{"compound": "Ba8Ta16PoO24(PO3)(PO4)15", "space_group": "R3", "method": "HSE06 hybrid DFT", "calculated bandgap [eV]": 2.65}